DFT results

The Hᵢ–N(O) center in cubic yttrium oxide (charge +1, spin 1/2, about C1 symmetry, nucleus: O with 4 Y at 2.17 to 2.35 Å, 4.6 Å from the atom with the most spin) was studied in hybrid DFT (HSE06) (remark: this charge is never the stable one), where its oxygen-17 hyperfine interaction tensor eigenvalue closest to zero equals -0.21 MHz, its ¹⁷O principal hyperfine coupling constant (middle by magnitude) equals -0.30 MHz, its largest-magnitude principal value of the ¹⁷O hyperfine tensor equals -6.44 MHz and its core-polarization contribution to the ¹⁷O isotropic hyperfine coupling constant equals 1.68 MHz.